Calculated properties

r²SCAN+U predicts that As2 Mn1 O6 in #15 has an atomic volume of 13.6 A^3/atom.

vdW-DF3-opt2 predicts that lutetium oxybromide in #129 has a density ρ of 7.69 g/cm³ and an E_compound − E_competing phases of 20 meV/atom.